Calculations on ordered Cd0.5Zn0.5S0.75Se0.25 in Cmm2, #35 with BEEF-vdW (remark: without LO-TO splitting) yield a highest phonon wavenumber at q = 0 (without LO–TO splitting) of 275 cm-1. With HSE, we obtain for ZrCu2Ga in Fm-3m, #225 (remark: without LO-TO splitting) a highest phonon wavenumber at q = 0 (without LO–TO splitting) of 215 cm-1. With GGA-PBEsol, we obtain for LiZn2GaO4 in I-42m, #121 (remark: without LO-TO splitting) a highest phonon wavenumber at q = 0 (without LO–TO splitting) of 629 cm-1. Calculations on Na2TlInCl4 in P2/m (on the lattice of Na2TlInBr4) with GGA-PBEsol (remark: without LO-TO splitting) yield a highest phonon wavenumber at q = 0 (without LO–TO splitting) of 140 cm-1.